First-principles data

With PBE+D3(BJ), we obtain for Ta3S5Te in Cm a density of states within about 0.2 eV of the Fermi level of 0.341 states/eV per atom.
With DFT (r2SCAN), we obtain for a Sb-for-Ti substitution (Sb_Ti) (site 1 of 2) in BaSr2Ti3O9 in P-3m1 (on 1 of 9 sublattice sites) a substitution energy of 6.24 eV.
With PBE+D3(BJ), we obtain for a neutral B vacancy defect (v_B) (site 5 of 5) in AlB5N3P3 in Cm (periodic cell with 36 atoms) a mean outward shift of the defect site's first shell of neighbours of 0.117 Å and a largest shift of a host atom of 0.983 Å.
With DFT (PBE), we obtain for neutral Ga on the In site (Ga_In) in ordered In0.5Ga0.5P0.5As0.5 in P3m1 (periodic cell with 36 atoms) a mean outward shift of the defect site's first shell of neighbours of -0.134 Å and a largest shift of a host atom of 0.137 Å.
Calculations on Nb2WVO8 in P2/m with DFT-LDA yield a lattice constant a of 4.791 Å, a lattice constant b of 2.814 Å, a lattice constant c of 9.585 Å and a β of the conventional cell of 90.23 °.
Calculations on the (10-11) surface of TiO2 in P6222 (3.9 Å film) with LAK yield an electron affinity of 4.75 eV. In experiments on TiO2 (phase not stated), the electron affinity is 4.2 eV (approximate, solar cell photoanode).
Calculations on the (11-20) surface of ScAlN2 in R-3m (6.1 Å film) with MACE-MPA-0+D3(BJ) (machine-learned potential) yield a surface energy of 2.86 J/m².
With DFT (PBEsol), we obtain for ZrHfCN in I-4m2 an energy of formation of -1.54 eV per atom.